orthorhombic MgThO3 in Pnma, orthorhombic, no spin by r2SCAN+U -> bulk modulus 150 GPa
hexagonal Cr6Re5C7 in P-6m2, hexagonal by r2SCAN meta-GGA -> bulk modulus 375 GPa